PBEsol on r2SCAN geometries gives one impact of a neutral 15 eV Ar atom on restructured bare β-Si3N4(0001) surface (incident along the normal, aimed at a point 0.1 Å from the highest Si atom, on a line that passes 0.10 Å from Si 0.6 Å below the top and 1.66 Å from N at the top, slab at 0 K, at the moment of the greatest force on the projectile) (remark: not checked against measurements; one trajectory, not a mean) a potential energy (relative to the slab at rest and the projectile far away) of 8.76 eV.
r2SCAN+rVV10 on r2SCAN geometries gives one impact of a neutral 50 eV Ar atom on Si(100)-(2×1), with one Br on each dimer atom (incident at 75° from the normal, on a line that passes 1.18 Å from Br 2.1 Å above the top and 0.66 Å from Br 2.1 Å above the top, slab at 0 K, at the moment of the greatest force on the projectile) (remark: not checked against measurements; one trajectory, not a mean) a potential energy (relative to the slab at rest and the projectile far away) of 8.11 eV.
r2SCAN+rVV10 on r2SCAN geometries gives one impact of a neutral 15 eV Ar atom on Si0.5Ge0.5(100)-(2×1), with one Cl on each dimer atom (incident along the normal, aimed at a point 0.1 Å from the highest Si atom, on a line that passes 0.64 Å from Cl 1.9 Å above the top and 0.10 Å from Si at the top, slab at 0 K, at the moment of the greatest force on the projectile) (remark: not checked against measurements; one trajectory, not a mean) a potential energy (relative to the slab at rest and the projectile far away) of 7.14 eV.
r2SCAN gives one impact of a neutral 5 eV H atom on amorphous SiO2 with Si-CH3 at a density of 4.1 nm⁻² (incident along the normal, aimed at a point 0.1 Å from the highest Si atom, on a line that passes 1.28 Å from H 1.7 Å above the top and 1.40 Å from C 0.8 Å above the top, slab at 0 K, at the moment of the greatest force on the projectile) (remark: not checked against measurements; one trajectory, not a mean; a learned potential made the glass) a potential energy (relative to the slab at rest and the projectile far away) of 3.99 eV.